loss of one H atom from adsorbed CH3N to the Mo(111) surface, leaving CH2N* and H*; r2SCAN+rVV10//rev-vdW-DF2 (remark: not checked against measurements); reaction energy relative to isolated adsorbed species, without coadsorbate interactions: -0.29 eV
reaction Ru(C6H6)(chd)* → Ru(cyclo[CH2CHCHCHCHCH])(C6H6)* + H* on Ru(10-15), chd: 1,3-cyclohexadiene; rev-vdW-DF2 (remark: this method puts whole depositions too far uphill); reaction energy relative to isolated adsorbed species, without coadsorbate interactions: -2.07 eV